First-principles data

compound; system; theory; remark; result
amorphous InGaZnO4 (cooled at 3 K/ps); "In atom (neighbours O at 2.01, 2.03 and 2.16 Å; H at 1.84 Å; nearest metal Zn at 3.27 Å; 1.84 Å from the defect) at an O vacancy holding two H (charge +2; as one H on metal and a hydroxyl; the missing O was bonded to 2 In and 1 Zn; nearest metals In at 2.1 Å, Zn at 2.1 Å, In at 2.2 Å, Ga at 2.9 Å and Zn at 3.4 Å)"; LAK on r2SCAN geometries; "such values missed their lab check, which had only other elements; a learned potential made the glass"; "nuclear quadrupole interaction constant C_Q(¹¹⁵In) -251 MHz; η_Q 0.88"
amorphous In-Ga-Zn oxide (In:Ga:Zn = 2:1:1); "In atom (bonded to 6 O; 3.95 Å from the defect) at an O vacancy holding two H (charge +2; as one H on metal and a hydroxyl; the missing O was bonded to 2 Ga and 1 Zn; nearest metals Ga at 1.8 Å, Ga at 1.9 Å, Zn at 2.1 Å, Ga at 2.5 Å and Ga at 3.7 Å)"; HSE06 on r2SCAN geometries; "such values missed their lab check, which had only other elements; a learned potential made the glass; the sign means little, as η is near 1"; nuclear quadrupole interaction constant C_Q(¹¹⁵In) -193 MHz
amorphous indium zinc oxide with an atomic In:Zn ratio of 5:1; In atom (bonded to 5 O at 2.07 to 2.27 Å) (the lower in coupling of 2 such), melt-quench model no. 2, without defects; r2SCAN; "such values missed their lab check, which had only other elements; a learned potential made the glass"; "nuclear quadrupole interaction constant C_Q(¹¹⁵In) -113 MHz; η_Q 0.41"
a-In₂O₃; "In atom (bonded to 5 O; 3.03 Å from the defect) at interstitial H (charge +1; as a hydroxyl; nearest metals In at 2.5 Å, In at 2.6 Å, In at 2.7 Å, In at 2.8 Å and In at 3.0 Å)"; HSE06 on r2SCAN geometries; "such values missed their lab check, which had only other elements; a learned potential made the glass"; nuclear quadrupole interaction constant C_Q(¹¹⁵In) -246 MHz
amorphous InGaZnO_x (In/Ga/Zn molar ratio 5/1/6); "In atom (bonded to 5 O and 1 H; to 6 O without the defect; 2.30 Å from the defect) at an O vacancy holding one H (charge +1; as H on metal; the missing O was bonded to 4 In; nearest metals In at 1.9 Å, In at 2.3 Å, In at 2.3 Å, In at 2.4 Å and In at 3.8 Å)"; r2SCAN; "such values missed their lab check, which had only other elements; a learned potential made the glass"; "nuclear quadrupole interaction constant C_Q(¹¹⁵In) -264 MHz; η_Q 0.53"
amorphous InGaZnO_x (In/Ga/Zn molar ratio 4/2/3); In atom (bonded to 6 O at 2.11 to 2.37 Å), melt-quench model no. 3, without defects; r2SCAN; "such values missed their lab check, which had only other elements; a learned potential made the glass"; "nuclear quadrupole interaction constant C_Q(¹¹⁵In) -160 MHz; η_Q 0.64"
amorphous InGaZnO_x (In/Ga/Zn molar ratio 1/2/1); "In atom (neighbours O at 2.06, 2.07, 2.17 and 2.29 Å; H at 1.77 Å; nearest metal Ga at 3.07 Å; 1.77 Å from the defect) at an O vacancy holding two H (charge 0; as two H on metals; the missing O was bonded to 3 In; nearest metals In at 2.1 Å, In at 2.1 Å, In at 2.1 Å, Ga at 3.2 Å and Zn at 3.7 Å)"; HSE06 on r2SCAN geometries; "such values missed their lab check, which had only other elements; a learned potential made the glass"; "nuclear quadrupole interaction constant C_Q(¹¹⁵In) -278 MHz; η_Q 0.75"
amorphous InGaZnO_x (In/Ga/Zn molar ratio 10/1/1); "In atom (bonded to 4 O; to 5 O without the defect; 2.30 Å from the defect) at an O vacancy (charge +2; the missing O was bonded to 3 In; nearest metals In at 2.1 Å, In at 2.3 Å, In at 2.5 Å, In at 2.9 Å and In at 3.4 Å)"; HSE06 on r2SCAN geometries; "such values missed their lab check, which had only other elements; a learned potential made the glass"; nuclear quadrupole interaction constant C_Q(¹¹⁵In) 223 MHz
amorphous In-Ga-Zn oxide (In:Ga:Zn = 2:2:1); "In atom (bonded to 5 O; to 6 O without the defect; 3.58 Å from the defect) at interstitial H (charge -1; as H on metal; nearest metals Zn at 1.6 Å, In at 2.3 Å, In at 2.6 Å, Ga at 3.4 Å and In at 3.6 Å)"; HSE06 on r2SCAN geometries; "such values missed their lab check, which had only other elements; a learned potential made the glass; usually not the lowest form at this charge"; nuclear quadrupole interaction constant C_Q(¹¹⁵In) 336 MHz
amorphous indium zinc oxide with an atomic In:Zn ratio of 1:1; "In atom (bonded to 5 O; 2.59 Å from the defect) at interstitial H (charge -1; as a hydroxyl; nearest metals Zn at 2.4 Å, Zn at 2.5 Å, In at 2.5 Å, In at 2.6 Å and In at 2.7 Å)"; r2SCAN; "such values missed their lab check, which had only other elements; a learned potential made the glass; it may ionize in a larger cell; metals trap two of the electrons, and in HSE06 such forms are almost never as stable as charge +1; includes a lasting rearrangement of the glass"; "nuclear quadrupole interaction constant C_Q(¹¹⁵In) -133 MHz; η_Q 0.89"
amorphous indium gallium oxide with an atomic In:Ga ratio of 3:1; "In atom (bonded to 5 O; to 6 O without the defect; 2.48 Å from the defect) at an O vacancy (charge +2; the missing O was bonded to 3 In and 1 Ga; nearest metals Ga at 1.9 Å, In at 2.3 Å, In at 2.5 Å, In at 2.5 Å and In at 3.4 Å)"; r2SCAN; "such values missed their lab check, which had only other elements; a learned potential made the glass; includes a lasting rearrangement of the glass"; "nuclear quadrupole interaction constant C_Q(¹¹⁵In) -140 MHz; η_Q 0.58"
amorphous InGaZnO_x (In/Ga/Zn molar ratio 5/1/3); In atom (bonded to 6 O at 2.12 to 2.38 Å), melt-quench model no. 3, without defects; r2SCAN; "such values missed their lab check, which had only other elements; a learned potential made the glass"; "nuclear quadrupole interaction constant C_Q(¹¹⁵In) -173 MHz; η_Q 0.52"